Simulation summary

Calculations on the (N_{O}–Mg_{Hf}) defect complex in m-hafnium dioxide with DFT (r2SCAN) (remark: the host may rearrange around N_O(+3)) yield a binding energy (positive if they attract) (Mg_Hf(-2) + N_O(+3) → Mg_Hf–N_O(+1)) of 2.73 eV.